Computed values

Co-doped Σ3 (111)[1-10] symmetric tilt grain boundary of fcc Rh, solute concentration at the boundary of 1 atom/0.75 nm² by PBEsol (remark: the same calculation in r2SCAN missed its lab check) => solute binding energy at the most stable site relative to a substitutional site in bulk Rh, negative if bound -0.07 eV